Compound, Space group, Theory, Result
Nb2Te4O13, P-1, r²SCAN, mean Nb Bader volume 9.1 Å^3; mean Te Bader volume 17.2 Å^3; mean O Bader volume 14.8 Å^3
tetragonal CrLuO4, "I4122, #98", r²SCAN+U, m_e* in the ab plane 5.2 m₀; electron effective mass along c 2.6 m₀
hexagonal BGa2Mg3Rh3, "P-62m, #189", r²SCAN, mean net atomic charge of Mg from Bader analysis 1.61 e; mean net atomic charge of Rh from Bader analysis -1.04 e; mean net atomic charge of Ga from Bader analysis -0.74 e; mean net atomic charge of B from Bader analysis -0.25 e
tetragonal As3Ni4Sr, "P4/mmm, #123", r²SCAN, interband imaginary permittivity ε″ at 3 eV 6.5; interband imaginary permittivity ε″ at 5 eV 7.2